Crystal	Space group	System	Theory	Result	expt.
tetragonal MgCr2O4	I4_1/amd	N dopant on an O site, substituted fraction x = 1/16	DFT (r2SCAN)	lattice constant a 5.923 Å; unit-cell edge length c 8.237 Å; ⟨dNN⟩ (dopant site, 4-fold coordination) 1.961 Å; volumetric strain based on volume per atom -0.083 %	-
w-BN	-	Zn dopant on a B site, substituted fraction x = 1/18	DFT (LDA)	calculated largest energy gap near the Fermi level 4.753 eV; calculated occupied-unoccupied gap 0.000 eV	undoped BN (h-BN, P63/mmc): band gap = 6.1 eV